RPBE run on YPt2Sn (space group P63/mmc), (10-12) slab finished: adsorption energy of CH3 by RPBE = 0.76 eV, adsorption energy of C by RPBE = 3.08 eV, adsorption energy of C less that of CH3 by RPBE = 2.32 eV
RPBE run on Zr3Co3SnBi2 (space group I-4m2), (001) slab finished: adsorption energy of CH3 by RPBE = 0.44 eV
RPBE run on HoNiSb2 (space group P4/nmm), (001) slab finished: adsorption energy of CH3 by RPBE = 0.79 eV, adsorption energy of C by RPBE = 3.51 eV
RPBE run on NdRh4Ga4 (space group P4/nmm), (100) slab finished: adsorption energy of CH3 by RPBE = 0.56 eV
RPBE run on LaCu2P2 (space group I4/mmm), (103) slab finished: adsorption energy of CH3 by RPBE = 0.43 eV
RPBE run on NdIr4B4 (space group P42/n), (110) slab finished: adsorption energy of CH3 by RPBE = 0.36 eV
RPBE run on Ir3ZnB2 (space group P42/mmc), (001) surface finished: adsorption energy of CH3 by RPBE = 0.81 eV, adsorption energy of C by RPBE = 3.88 eV, adsorption energy of C less that of CH3 by RPBE = 3.07 eV
RPBE run on SmIr2B2 (space group Fddd), (111) slab finished: adsorption energy of CH3 by RPBE = 0.26 eV, adsorption energy of C by RPBE = 2.32 eV, adsorption energy of C less that of CH3 by RPBE = 2.06 eV